ZnTe (space group F-43m), Ru on Zn's site
functional: DD-RSH-CAM
emission bandwidth at room temperature for electron capture by a center of charge 0: 0.25 eV

sellaite (magnesium difluoride), Si interstitial defect
functional: HSE
remark: a lower state may be missing; this method missed its lab check on levels
PL band width W(300 K) for hole capture by the +1 state: 1.04 eV

ceria (ceric oxide), Ru interstitial defect
functional: DD-RSH-CAM
remark: a lower state may be missing; this method missed its lab check on levels
PL band width W(300 K) for hole capture by the +2 state: 0.57 eV

zinc-blende cadmium monosulfide, substitutional Ta impurity at the Cd site
functional: DD-RSH-CAM
emission bandwidth at room temperature for electron capture by a center of charge +3: 0.37 eV

tausonite (strontium titanium trioxide), substitutional Cu impurity at the Ti site
functional: DD-RSH-CAM
remark: this method missed its lab check on levels
emission bandwidth at room temperature for electron capture by a center of charge -1: 0.83 eV

cubic aluminium antimonide, Ti interstitial defect
functional: HSE
remark: a lower state may be missing; a charge may not be stable; this method missed its lab check on levels
emission bandwidth at room temperature for electron capture by a center of charge +2: 0.18 eV

disilicon dinitride oxide (space group Cmc2₁), substitutional Cu impurity at the Si site
functional: HSE
remark: this method missed its lab check on levels
emission bandwidth at room temperature for electron capture by a center of charge -1: 0.66 eV

zinc-blende indium monoarsenide, substitutional Nb impurity at the In site
functional: DD-RSH-CAM
remark: this method missed its lab check on levels
PL band width W(300 K) for hole capture by the 0 state: 0.19 eV

GeSi3 (space group P-4m2), Co on Ge's site, an ordered alloy
functional: HSE
remark: this method missed its lab check on levels
PL band width W(300 K) for hole capture by the -1 state: 0.19 eV

InAl7N8 (space group Cm), Mo on In's site, an ordered alloy
functional: HSE
emission bandwidth at room temperature for electron capture by a center of charge +2: 0.67 eV

monoclinic hafnium(IV) oxide (space group P2₁/c), substitutional Ba impurity at the Hf site
functional: DD-RSH-CAM
emission bandwidth at room temperature for electron capture by a center of charge -1: 0.85 eV

GaAl7N8 (space group Cm), interstitial Ru, an ordered alloy
functional: DD-RSH-CAM
remark: a lower state may be missing; this method missed its lab check on levels
PL band width W(300 K) for hole capture by the +1 state: 0.73 eV

zinc-blende AlAs (space group F-43m), Ta on Al's site
functional: HSE
emission bandwidth at room temperature for electron capture by a center of charge +1: 0.22 eV

m-zirconium(IV) oxide, substitutional Ru impurity at the Zr site
functional: HSE
PL band width W(300 K) for hole capture by the -1 state: 0.61 eV

c-diindium trioxide, Pd interstitial defect
functional: DD-RSH-CAM
remark: a lower state may be missing; a charge may not be stable; this method missed its lab check on levels
emission bandwidth at room temperature for electron capture by a center of charge +3: 0.77 eV

α-Al2O3 (space group R-3c), interstitial Ni
functional: HSE
remark: a lower state may be missing; this method missed its lab check on levels
PL band width W(300 K) for hole capture by the +1 state: 0.88 eV

cubic boron monoarsenide, substitutional La impurity at the B site
functional: HSE
remark: not converged with the cell's size
emission bandwidth at room temperature for electron capture by a center of charge +1: 0.22 eV

red copper oxide (space group Pn3̄m), Cl interstitial defect
functional: HSE
remark: a lower state may be missing; may be too deep; this method missed its lab check on levels
emission bandwidth at room temperature for electron capture by a center of charge 0: 0.26 eV

rutile TiO2 (space group P42/mnm), interstitial Mn
functional: DD-RSH-CAM
remark: a lower state may be missing; this method missed its lab check on levels
emission bandwidth at room temperature for electron capture by a center of charge +4: 0.81 eV

alpha-trisilicon tetranitride, substitutional B impurity at the Si site, on the 6c site with 4 N neighbours at a mean 1.73 Å
functional: DD-RSH-CAM
remark: this method missed its lab check on levels
emission bandwidth at room temperature for electron capture by a center of charge 0: 0.75 eV

hexagonal gallium mononitride, Ta interstitial defect
functional: HSE
remark: a lower state may be missing; the guest may have taken a host atom's site; this method missed its lab check on levels
PL band width W(300 K) for hole capture by the +2 state: 0.51 eV

diamond cubic elemental silicon (space group Fd3̄m), C interstitial defect
functional: DD-RSH-CAM
remark: a lower state may be missing; this method missed its lab check on levels
emission bandwidth at room temperature for electron capture by a center of charge +1: 0.24 eV

2H-MoSe2 (space group P63/mmc), interstitial N
functional: HSE
remark: a lower state may be missing; this method missed its lab check on levels
emission bandwidth at room temperature for electron capture by a center of charge 0: 0.21 eV

4H-SiC (space group P63mc), Ge on C's site, on the 2b site with 4 Si neighbours at a mean 1.88 Å
functional: DD-RSH-CAM
emission bandwidth at room temperature for electron capture by a center of charge +1: 0.43 eV

hexagonal molybdenum(IV) telluride, C interstitial defect
functional: DD-RSH-CAM
remark: a lower state may be missing; a charge may not be stable; this method missed its lab check on levels
emission bandwidth at room temperature for electron capture by a center of charge +1: 0.32 eV

ordered In₀.₇₅Al₀.₂₅As (space group P4̄3m), Ti interstitial defect, an ordered alloy
functional: DD-RSH-CAM
remark: a lower state may be missing; this method missed its lab check on levels
emission bandwidth at room temperature for electron capture by a center of charge +3: 0.22 eV

ordered Hf₀.₅Zr₀.₅O₂ (space group Cmmm), substitutional Al impurity at the Hf site
functional: DD-RSH-CAM
remark: this method missed its lab check on levels
emission bandwidth at room temperature for electron capture by a center of charge 0: 0.82 eV

ζ-diniobium pentoxide, Al interstitial defect
functional: DD-RSH-CAM
remark: a lower state may be missing; this method missed its lab check on levels
PL band width W(300 K) for hole capture by the +2 state: 0.74 eV

α-Ga2O3 (space group R-3c), Cr on Ga's site
functional: HSE
remark: this method missed its lab check on levels
emission bandwidth at room temperature for electron capture by a center of charge +1: 0.73 eV

wurtzite aluminium nitride (space group P6₃mc), substitutional Mn impurity at the Al site
functional: HSE
remark: this method missed its lab check on levels
emission bandwidth at room temperature for electron capture by a center of charge 0: 0.67 eV

zinc-blende boron monophosphide (space group F4̄3m), substitutional Ru impurity at the B site
functional: HSE
PL band width W(300 K) for hole capture by the 0 state: 0.34 eV

ZnInGaO4 (space group R3m), K on In's site
functional: HSE
remark: may be too deep
emission bandwidth at room temperature for electron capture by a center of charge -1: 0.60 eV